Q: What does r2SCAN+D3(BJ) give for Ta$_\text{Sb}$ (5-fold site) in Sb$_2$AsS$_2$ (#12) (on 1 of 12 sublattice sites)?
A: The energy of substitution is -0.64 eV.

Q: What does DFT (r2SCAN) give for Sb$_\text{Pb}$ in TiPdPb (#216) (on 1 of 8 sublattice sites)?
A: The energy of substitution is -0.62 eV.

Task: estimate the hybrid DFT (HSE06) result for Si$_\text{C}$ (site 4 of 4) in Ta$_2$TiC$_3$ (#164) (on 1 of 24 sublattice sites).
Answer: energy of substitution 4.20 eV

Task: estimate the AM05 result for Ga$_\text{Al}$ in LaNiAl (#14) (on 1 of 8 sublattice sites) (remark: doubtful: it includes the strain energy of another functional's geometry).
Answer: energy of substitution -0.31 eV

Q: What does DFT (PBEsol) give for Cd$_\text{In}$ in InB$_4$P$_5$ (#44) (on 1 of 5 sublattice sites) (remark: doubtful: it relaxed to a cell whose proportions differ from the given one's by over 8%)?
A: The energy of substitution is -0.64 eV.

Task: estimate the r2SCAN+rVV10 result for Ge$_\text{Al}$ in K$_2$H$_2$AlOF$_5$ (#63) (on 1 of 4 sublattice sites) (remark: doubtful: it relaxed to a cell whose proportions differ from the given one's by over 8%).
Answer: energy of substitution 7.25 eV

Task: estimate the DFT (r2SCAN) result for Re$_\text{Si}$ (4-fold site) in Pt$_2$Si$_3$ (#194) (on 1 of 18 sublattice sites).
Answer: energy of substitution 2.85 eV

Task: estimate the DFT (r2SCAN) result for Sb substituting for Se (site 1 of 9) in Hf5Se9Te (P3m1) (1 in 27) (remark: doubtful: it includes the strain energy of another functional's geometry).
Answer: energy of substitution 2.98 eV

Q: What does r2SCAN+D3(BJ)-ATM give for Br$_\text{O}$ (next to 4 La) in lanthanum stannate (#227) (on 1 of 28 sublattice sites)?
A: The energy of substitution is 8.99 eV.

Q: What does DFT (PBEsol) give for Ni$_\text{Pd}$ in Y$_2$Pd$_2$In (#127) (on 1 of 12 sublattice sites)?
A: The energy of substitution is 0.96 eV.

Q: What does DFT (PBEsol) give for Ag$_\text{Ru}$ in Ta$_3$Ru (#123) (on 1 of 8 sublattice sites)?
A: The energy of substitution is 2.31 eV.

Task: estimate the hybrid DFT (HSE06) result for Zn$_\text{Al}$ (next to 4 P) in ordered In$_{0.25}$Al$_{0.75}$P$_{0.75}$Sb$_{0.25}$ (#160) (on 1 of 12 sublattice sites) (remark: doubtful: it includes the strain energy of another functional's geometry).
Answer: energy of substitution 0.97 eV

Q: What does DFT (r2SCAN) give for N$_\text{O}$ (site 4 of 4) in Ba$_2$V$_5$O$_9$ (#123) (on 1 of 18 sublattice sites)?
A: The energy of substitution is 3.05 eV.

Task: estimate the MACE-MPA-0 (machine-learned potential) result for Cl$_\text{P}$ in Cr$_6$AlP (#200) (on 1 of 4 sublattice sites).
Answer: energy of substitution 5.12 eV

Q: What does r2SCAN+SOC give for Te$_\text{S}$ (6-fold site) in BaMg$_2$S$_3$ (#71) (on 1 of 27 sublattice sites) (remark: doubtful: it includes the strain energy of another functional's geometry)?
A: The energy of substitution is 1.47 eV.

Q: What does r2SCAN+rVV10 give for Zn$_\text{Co}$ (site 4 of 4) in ordered CoGe$_{0.625}$Si$_{0.375}$ (#146) (on 1 of 16 sublattice sites)?
A: The energy of substitution is 1.67 eV.